- a-(SiO2)0.582(La2O3)0.213(Al2O3)0.206: DFT (r2SCAN) (remark: a learned potential made the glass) formation energy -3.248 eV/atom
- amorphous Ta45Si35La20 oxynitride with 16% N: DFT (r2SCAN) (remark: a learned potential made the glass) formation energy -2.758 eV/atom
- a-Ge35S65 (at.%): r2SCAN+D3 (remark: a learned potential made the glass) formation energy -0.274 eV/atom
- amorphous Ge34Si19Ga7S40: r2SCAN+D3 (remark: a learned potential made the glass) formation energy -0.211 eV/atom
- a-Si18As27S55 (at.%): r2SCAN+D3 (remark: a learned potential made the glass) formation energy -0.363 eV/atom
- a-Ge18Si10As27S45 (at.%): r2SCAN+D3 (remark: a learned potential made the glass) formation energy -0.227 eV/atom
- a-(MgO)0.726(Al2O3)0.223(Ta2O5)0.051: DFT (r2SCAN) (remark: a learned potential made the glass) formation energy -2.94 eV/atom
- a-Te50As40Ga10: r2SCAN+D3 (remark: a learned potential made the glass) formation energy 0.0190 eV/atom
- amorphous Si41.5Al40.5Y18 oxide: DFT (r2SCAN) (remark: a learned potential made the glass) formation energy -3.154 eV/atom
- amorphous Ta38Si37Y25 oxynitride with 40% N: DFT (r2SCAN) (remark: a learned potential made the glass) formation energy -2.307 eV/atom
- a-(Al2O3)0.36(Y2O3)0.32(SiO2)0.222(La2O3)0.098: DFT (r2SCAN) (remark: a learned potential made the glass) formation energy -3.421 eV/atom
- a-(Al2O3)0.342(Y2O3)0.219(SiO2)0.312(Sc2O3)0.127: DFT (r2SCAN) (remark: a learned potential made the glass) formation energy -3.35 eV/atom